Calculated properties

rock salt ZnS in Fm-3m was studied in DFT-PBEsol (remark: doubtful), where its electronic density of states near the Fermi level (within about 0.2 eV) equals 0.133 states/eV per atom. AlNbC in R3m was studied in DFT-PBEsol, where its electronic density of states near the Fermi level (within about 0.2 eV) equals 0.209 states/eV per atom, its average v_F equals 5.692 10⁵ m/s, its Hill-averaged shear modulus G_H equals 135.9 GPa, its E_VRH equals 329.8 GPa, its stiffness matrix element C11 equals 404.2 GPa and its stiffness matrix element C12 equals 104.1 GPa.